Simulation summary

| crystal | case | method | remark | ⁶⁷Zn quadrupole coupling constant (C_Q) [MHz] |
|---|---|---|---|---|
| underdense amorphous InGaZnO4 of density 4.75 g/cm³ | Zn atom (bonded to 4 O at 1.92 to 2.00 Å), pristine, quenched model 4 | LAK on r2SCAN geometries | such values missed their lab check; a learned potential made the glass | -18.7 |